Calculated properties

formula & space group & case & method & remark & result \\
\hline
Sc3HfN4 & Cmmm & - & MACE-MPA-0 (machine-learned potential) & - & G$_{H}$ 175.0 GPa; Young's modulus (Voigt–Reuss–Hill average) 414.0 GPa; Hill-averaged Poisson ratio 0.183; speed of sound (longitudinal, polycrystalline) 8.204 km s⁻¹; transverse acoustic velocity v$_{T}$ in polycrystalline form 5.112 km s⁻¹; θ$_{D}$^el 744.2 K \\
CN$_{6}$O & Pnma & - & DFT-LDA & doubtful & hole effective mass m$_{h}$* harmonically averaged over directions 3.432 m₀ \\
Ta$_{3}$NbRu$_{3}$Co & Amm2 & +4.5% shear strain between [100] and [001] & DFT (r2SCAN) & - & mean distance to the closest neighbouring atom 2.586 Å; minimum distance from Ta to its nearest neighbors 2.495 Å; maximum distance from Ta to its first-shell neighbors 3.187 Å \\
RhAlCu$_{2}$ & Pmm2 & -3% biaxial strain in the (001) plane, other dimensions held & DFT (r2SCAN) & - & mean distance to the closest neighbouring atom 2.468 Å; minimum distance from Rh to its nearest neighbors 2.498 Å; maximum distance from Rh to its first-shell neighbors 2.711 Å \\
SnGe$_{3}$S$_{2}$TeSe & Cm & - & hybrid DFT (HSE06) & - & calculated minimum direct band gap 0.369 eV \\
InTlF$_{6}$ & P3 & - & hybrid DFT (HSE06) & - & heat of formation -2.26 eV per atom \\
Gd$_{6}$TaO$_{12}$ & R-3 & - & MACE-MPA-0 (machine-learned potential) & - & bulk elastic modulus 146 GPa \\
trigonal indium aluminum tungsten oxide InAlWO₆ & #163 & biaxially strained by -1.2% in the (112̄0) plane & MACE-MPA-0+D3(BJ) (machine-learned potential) & - & ΔE vs. the undeformed cell 2.921 meV per atom; mean in-plane stress σ$_{∥}$ (positive = tensile) -3.533 GPa \\